Calculated properties

Formula & Case & Theory & Remark & Result \\
\hline
Se solute at the Σ9(221)[1-10] STGB in fcc Cu & one solute atom per 0.77 nm² & RPBE & only its sign in r2SCAN was checked against measurements & solute-induced change in the work of separation per solute atom in the Rice-Wang model, lowest-energy site on either fracture surface (negative = embrittling) -1.74 eV \\
S substituting for Si at the coincidence interface of Si-terminated NiSi2(111) with Ti-terminated TiN(111) & one solute atom per 0.88 nm², matched at 7:12 surface cells, rotated by 10.9°, TiN strained by -2.8% and -2.8% & RPBE & the same calculation in r2SCAN missed its lab check; an idealized interface, with no sites tried inside the TiN; the conductor would break within itself first & Rice-Wang change in cleavage work per impurity atom (negative when embrittling), impurity left on the NiSi$_{2}$ side of the cleaved interface -0.11 eV \\
Ti impurity at the Sigma 11 (113) symmetric tilt boundary about [1-10] in fcc Al & one solute atom per 0.93 nm² & DFT-PBEsol & only its sign in r2SCAN was checked against measurements; may depend on the cell's size & solute-induced change in the work of separation per solute atom in the Rice-Wang model, lowest-energy site on either fracture surface (negative = embrittling) 0.06 eV \\
Bi at the coincidence interface of Cu(111) with N-terminated WC-type TaN(0001) & one solute atom per 0.66 nm², matched at 4:3 surface cells, rotated by 30°, TaN strained by -0.6% and -0.6% & DFT-PBEsol & the same calculation in r2SCAN missed its lab check; an idealized interface, with no sites tried inside the TaN; the fracture surfaces are metastable & Rice-Wang ΔW$_{sep}$ per solute, solute retained on the cleaved Cu surface (< 0 embrittling) -2.72 eV \\
interstitial O at the coherent interface of C54 TiSi2(001) with O-terminated α-quartz SiO2(0001) & one solute atom per 0.59 nm², matched at 1:1 surface cells, rotated by 0.1°, SiO2 strained by -2.9% and -3.4%, with a the shortest axis and c the longest & DFT-r2SCAN & this method missed its lab check; an idealized interface, with no sites tried inside the SiO2; the fracture surfaces are metastable; the host has moments that may be an artifact; the conductor would break within itself first; the bare oxygen-rich face may have a lower form & Rice-Wang change in cleavage work per impurity atom (negative when embrittling), impurity left on the TiSi$_{2}$ side of the cleaved interface -0.77 eV; change in interfacial work of separation ΔW$_{sep}$ per area, solute on the TiSi$_{2}$ side after fracture -0.21 J/m² \\
F segregated at the Σ5 (210)[001] symmetric tilt grain boundary in bcc Mo & one solute atom per 0.89 nm² & DFT-PBEsol & only its sign in r2SCAN was checked against measurements & solute-induced change in the work of separation per solute atom in the Rice-Wang model, lowest-energy site on either fracture surface (negative = embrittling) -3.29 eV \\
C impurity at a coherent Ir(111)–Ru(0001) interface & one solute atom per 0.77 nm², matched at 1:1 surface cells, rotated by 0°, Ru strained by 0.5% and 0.5% & RPBE & the same calculation in r2SCAN missed its lab check; an idealized interface, with no sites tried inside the Ru; the conductor would break within itself first & Rice-Wang ΔW$_{sep}$ per solute, solute retained on the cleaved Ru surface (< 0 embrittling) -2.02 eV \\
P at the coincidence interface of Ru(0001) with Ta-terminated WC-type TaN(0001) & one solute atom per 1.01 nm², matched at 16:13 surface cells, rotated by 13.9°, TaN strained by 2.2% and 2.2% & DFT-r2SCAN & this method missed its lab check; an idealized interface, with no sites tried inside the TaN; the host has moments that may be an artifact; the conductor would break within itself first & Rice-Wang change in cleavage work per impurity atom (negative when embrittling), impurity left on the TaN side of the cleaved interface -1.66 eV; change in interfacial work of separation ΔW$_{sep}$ per area, solute on the TaN side after fracture -0.26 J/m² \\
As substituting for Si at the coincidence interface of Si-terminated CoSi2(111) with Ti(0001) & one solute atom per 0.86 nm², matched at 7:12 surface cells, rotated by 10.9°, Ti strained by -2.2% and -2.2% & DFT-PBEsol & the same calculation in r2SCAN missed its lab check; an idealized interface, with no sites tried inside the Ti; the partner has distorted; the fracture surfaces are metastable; the interface was relaxed in a higher electronic state; the conductor would break within itself first & Rice-Wang change in cleavage work per impurity atom (negative when embrittling), impurity left on the CoSi$_{2}$ side of the cleaved interface -0.66 eV \\
S substituting for Si at the Σ9 (221)[1-10] symmetric tilt grain boundary in fluorite CoSi2 & one solute atom per 1.27 nm² & DFT-r2SCAN & not checked against measurements & solute-induced change in the work of separation per solute atom in the Rice-Wang model, lowest-energy site on either fracture surface (negative = embrittling) -1.20 eV; change in ideal work of separation per area, solute in its most stable free-surface site on either side -0.15 J/m²; energy to transfer the solute from a substitutional site in bulk CoSi$_{2}$ to its most stable site on either fracture surface -2.00 eV \\
molybdenum solute at the Σ9 (114)[1-10] coincidence-site-lattice symmetric tilt boundary in bcc tungsten & one solute atom per 0.85 nm² & DFT-r2SCAN & only its sign was checked against measurements & Rice-Wang embrittlement energy per solute atom, signed negative for embrittlers and positive for cohesion enhancers, solute not redistributed after cleavage -0.07 eV; change in ideal work of separation per area, solute remaining where cleavage leaves it -0.01 J/m² \\
Zr substituting for Al at the Σ5 (210)[001] symmetric tilt grain boundary in CsCl-type NiAl & one solute atom per 0.73 nm² & DFT-r2SCAN & not checked against measurements; the host has moments that may be an artifact & solute-induced change in the work of separation per solute atom in the Rice-Wang model, lowest-energy site on either fracture surface (negative = embrittling) 0.39 eV; change in ideal work of separation per area, solute in its most stable free-surface site on either side 0.09 J/m²; energy to transfer the solute from a substitutional site in bulk NiAl to its most stable site on either fracture surface -1.08 eV \\
interstitial H at the coincidence interface of NiAl(110) with two sheets of graphene & one solute atom per 1.04 nm², matched at 9:20 surface cells, rotated by 30°, graphene strained by 0.8% and -1.2% & r²SCAN+rVV10 & the same calculation in r2SCAN missed its lab check; an idealized interface, with no sites tried inside the graphene & Rice-Wang change in cleavage work per impurity atom (negative when embrittling), impurity left on the NiAl side of the cleaved interface 0.00 eV; change in interfacial work of separation ΔW$_{sep}$ per area, solute on the NiAl side after fracture 0.00 J/m² \\
Co at the Σ9 (114)[1-10] symmetric tilt grain boundary in fcc Rh & one solute atom per 1.23 nm² & DFT-PBEsol & only its sign in r2SCAN was checked against measurements; the fracture surfaces are metastable & Rice-Wang embrittlement energy per solute atom, signed negative for embrittlers and positive for cohesion enhancers, solute not redistributed after cleavage 0.06 eV \\
Ta at the (11-22)[1-100] symmetric tilt grain boundary in hcp Ru & one solute atom per 0.95 nm² & RPBE & only its sign in r2SCAN was checked against measurements & solute-induced change in the work of separation per solute atom in the Rice-Wang model, lowest-energy site on either fracture surface (negative = embrittling) -0.04 eV \\
C at the Ir(111)/N-terminated wurtzite AlN(000-1) coincidence interface & one solute atom per 0.77 nm², matched at 4:3 surface cells, rotated by 30°, AlN strained by 1% and 1% & DFT-PBEsol & the same calculation in r2SCAN missed its lab check; an idealized interface, with no sites tried inside the AlN; includes a transfer of charge that parted faces wouldn't have & Rice-Wang change in cleavage work per impurity atom (negative when embrittling), impurity left on the AlN side of the cleaved interface -2.90 eV \\
interstitial H at the coincidence interface of NiAl(110) with bcc Ta(110) & one solute atom per 0.70 nm², matched at 2:3 surface cells, rotated by 0°, Ta strained by 0.1% and 0.1% & DFT-r2SCAN & this method missed its lab check; an idealized interface, with no sites tried inside the Ta; the conductor would break within itself first & Rice-Wang ΔW$_{sep}$ per solute, solute retained on the cleaved Ta surface (< 0 embrittling) -0.77 eV; segregation-induced change in ideal work of fracture per unit area, solute ending up on the Ta fracture surface -0.18 J/m² \\
Ta at the Cu/β-Si$_{3}$N$_{4}$ coincidence phase boundary, (111) plane of Cu against (0001) plane of β-Si$_{3}$N$_{4}$ & one solute atom per 0.50 nm², matched at 9:1 surface cells, rotated by 0°, Si3N4 strained by -0.3% and -0.3% & DFT-PBEsol & the same calculation in r2SCAN missed its lab check; an idealized interface, with no sites tried inside the Si3N4; the fracture surfaces are metastable; the conductor would break within itself first & Rice-Wang ΔW$_{sep}$ per solute, solute retained on the cleaved Cu surface (< 0 embrittling) 0.46 eV \\
interstitial C at the coincidence interface of tetragonal MoSi2(110) with Ta-terminated WC-type TaN(0001) & one solute atom per 0.71 nm², matched at 4:9 surface cells, rotated by 0.1°, TaN strained by 2.8% and 2.5% & RPBE & the same calculation in r2SCAN missed its lab check; an idealized interface, with no sites tried inside the TaN; a lower, rearranged form isn't counted; the conductor would break within itself first & Rice-Wang change in cleavage work per impurity atom (negative when embrittling), impurity left on the TaN side of the cleaved interface -1.03 eV \\
Nb at the coincidence boundary between Mo (001) and TiN (001) & one solute atom per 0.79 nm², matched at 8:9 surface cells, rotated by 45°, TiN strained by -0.7% and -0.7% & DFT-r2SCAN & this method missed its lab check; an idealized interface, with no sites tried inside the TiN; may not be fully relaxed & Rice-Wang change in cleavage work per impurity atom (negative when embrittling), impurity left on the TiN side of the cleaved interface 4.56 eV; change in interfacial work of separation ΔW$_{sep}$ per area, solute on the TiN side after fracture 0.92 J/m² \\
Ni at the Mo/β-Si$_{3}$N$_{4}$ coincidence phase boundary, (110) plane of Mo against (0001) plane of β-Si$_{3}$N$_{4}$ & one solute atom per 1.05 nm², matched at 15:2 surface cells, rotated by 19.5°, Si3N4 strained by 3.6% and 1.5% & RPBE & the same calculation in r2SCAN missed its lab check; an idealized interface, with no sites tried inside the Si3N4; the fracture surfaces are metastable; includes a transfer of charge that parted faces wouldn't have & Rice-Wang change in cleavage work per impurity atom (negative when embrittling), impurity left on the Si$_{3}$N$_{4}$ side of the cleaved interface 0.21 eV \\
Cl substituting for W at the (114)[1-10] symmetric tilt grain boundary in C11b WSi2 & one solute atom per 0.82 nm² & RPBE & not checked against measurements & solute-induced change in the work of separation per solute atom in the Rice-Wang model, lowest-energy site on either fracture surface (negative = embrittling) -4.95 eV \\
interstitial hydrogen impurity at the Σ5 (210)[001] symmetric tilt grain boundary of CsCl-type RuAl & one solute atom per 1.19 nm² & DFT-r2SCAN & not checked against measurements; the host has moments that may be an artifact & solute-induced change in the work of separation per solute atom in the Rice-Wang model, lowest-energy site on either fracture surface (negative = embrittling) -0.74 eV; change in ideal work of separation per area, solute in its most stable free-surface site on either side -0.10 J/m²; surface segregation energy from an interstitial site in bulk RuAl, solute at its most stable site on either fracture surface (negative if bound) -1.15 eV \\
Cu located at the Σ5 (001) twist grain boundary of fcc Ir & one solute atom per 0.74 nm² & DFT-r2SCAN & only its sign was checked against measurements & solute-induced change in the work of separation per solute atom in the Rice-Wang model, lowest-energy site on either fracture surface (negative = embrittling) -0.49 eV; change in ideal work of separation per area, solute in its most stable free-surface site on either side -0.11 J/m² \\